DFT results

1. CaZn5As4 (P-3m1): r2SCAN density 5.653 g/cm³, mean distance to the nearest neighbour 2.586 Å, lattice constant a 4.073 Å, lattice constant c 13.63 Å, mean distance from the Zn site to its first shell of neighbours 2.603 Å
2. As₂Cd₃PRbZn (Pmm2): r2SCAN mean electron mass 0.21 m_e
3. Cr₃W₅ (Im-3m): PBEsol density of states within about 0.2 eV of the Fermi level 0.569 states/eV per atom, shear modulus (Hill average) 147.4 GPa, Young's modulus (Hill average) 380.8 GPa, elastic constant C11 533.2 GPa, elastic constant C12 190.7 GPa, elastic constant C44 133.3 GPa
4. AsLaOZn (R-3m): PBEsol (remark: doubtful) static permittivity 20.9
5. Y2GeSe (R-3m): PBEsol calculated band gap 0.00 eV
6. F₄La₂SrTe₂ (I4/mmm): r²SCAN+D3(BJ) hole mass (harmonic mean over directions) 0.461 m_e
7. Ca₂LaO₆Ta (R-3), at 20 GPa: r²SCAN+SOC calculated band gap 4.19 eV
8. PtPd2Ga (Fmmm): HSE06 volume 14.8 Å³/atom
9. β-BeO, +2% uniaxial strain along [110], other dimensions held: r2SCAN lowest optical phonon at the zone centre (negative if imaginary) 194.5 cm⁻¹
10. Bi₂Ni (C2/m), +2.4% uniaxial strain along [001]: vdW-DF2 calculated band gap 0.00 eV
11. Li₂SbSe₂Te₂Y (P2/m): r²SCAN0 (remark: doubtful: it includes the strain energy of another functional's geometry) energy of mixing from Li2YSbTe4 and Li2YSbSe4 in the P2/m structure 50.48 meV/atom
12. CuHf₃Ru₂ (P4/mmm): PBEsol elastic constant C33 264.0 GPa, elastic constant C44 79.21 GPa, Drude plasma energy (mean over directions) 4.079 eV, Drude plasma energy (in the basal plane) 4.425 eV, Drude plasma energy (along c) 3.280 eV, resistivity times mean free path, ρλ (mean over directions) 14.82 10⁻¹⁶ Ω m²